compound & symmetry & case & theory & remark & result \\
\hline
bare Si(001)-2×1 surface & - & reaction SiH2(g) → SiH2* (addition to dangling bonds; the Si atom bridges the two sites) at neighbouring atoms of two dimers in one row (bare Si and bare Si), 2.36 nm² cell & RPBE//r2SCAN+rVV10 & not checked against measurements; a structure isn't fully relaxed; one of the step's bonds has already formed & adsorption energy before reaction (negative if bound) -2.97 eV \\
bixbyite In2O3 & Ia-3 & interstitial F next to interstitial F, charge -1, spin 1/2, about C1 symmetry, nucleus: In with 6 O at 2.11 to 2.24 Å, 4.64 Å from the atom with the most spin & HSE & the isotropic part lacks core polarization & isotropic ¹¹⁵In hyperfine coupling a -15.8 MHz; axial ¹¹⁵In hyperfine coupling b (A∥ = a + 2b) 1.08 MHz \\